First-principles data

compound	space group	system	functional	remark	result
HfSi	Pnma	randomly placed Si vacancies, 6.2 per 100 lattice sites, or 12% of the Si sites	r²SCAN on PBEsol geometries	-	approx. Hf share of PDOS(E_F) 93 %; approx. Si share of PDOS(E_F) 7 %
interstitial H near the interface in model 2 of a-SiO2 on a-InGaZnO4	-	0.4 Å from interface 2 in a-SiO2, bonded to 1 O for q = +1 and to 1 Zn for q = -1	DFT-HSE06	one site in one model; its depth differs with its charge	net spin moment of the cell at charge -1 0.00 μB; d_min of the H atom (bond to Zn, q = -1) 1.506 Å; IAO atomic charge of H for the defect in charge state -1 -0.44 e
tetragonal (P42/nmc) ZrO2 co-doped with 3.12 at.% Lu and 3.12 at.% Ta (cation basis)	-	zero pressure, one Zr30LuTaO64 SQS	DFT (LDA)	not checked against measurements	minimum pseudocubic lattice parameter 5.031 Å; intermediate axis length of the pseudocubic unit cell 5.036 Å; longest cell edge in the pseudocubic setting 5.111 Å
zinc sulfide (ZnS)	P6_3mc, hexagonal	extrinsic (extra-plane) stacking fault on (0001)	DFT-r2SCAN	-	expansion normal to the fault plane -0.026 Å; electron potential-energy step across the fault, towards the cation face -0.032 eV
amorphous GaZnO_x (Ga/Zn = 1/1)	-	O atom (bonded to 4 Zn; 3.46 Å from the defect) at an O vacancy (charge 0; the missing O was bonded to 1 Ga and 3 Zn; nearest metals Zn at 1.5 Å, Ga at 1.7 Å, Zn at 1.8 Å, Zn at 2.5 Å and Ga at 3.3 Å)	HSE06 on r²SCAN geometries	such values missed their lab check; a learned potential made the glass	oxygen-17 quadrupolar coupling C_Q 1.67 MHz
gas-phase dissociation BCl2(NEtMe) → BCl(NEtMe) + Cl	-	-	PBE0-D3(BJ)//ωB97X-D3(BJ)	not checked against measurements	bond dissociation energy at 0 K 5.07 eV
an isolated pair of neutral Ga and Rb atoms	-	lowest electronic state found, classical scattering by the repulsive part of the potential, by centre-of-mass energy	scalar-relativistic LDA	not checked against measurements	momentum-transfer cross section at 100 eV 4.21 Å²; momentum-transfer cross section at 300 eV 2.53 Å²; momentum-transfer cross section at 1000 eV 1.40 Å²; momentum-transfer cross section at 3000 eV 0.731 Å²
single Cu adatom on bare rutile TiO2(110)	-	-	rev-vdW-DF2	the same calculation in r2SCAN+rVV10 missed its lab check on barriers; depends on the slab's thickness	lowest hopping diffusion barrier 0.540 eV; hopping diffusion barrier E_hop along the next-easiest direction after the easiest 1.201 eV